r2SCAN meta-GGA gives GdSnO (P4/nmm) a formation energy of -2.30 eV atom⁻¹.
SevenNet-l3i5 (machine-learned potential) predicts that Al3 Co1 Ru2 (P$\bar{3}$m1) has a volume per atom of 12.9 A^3/atom.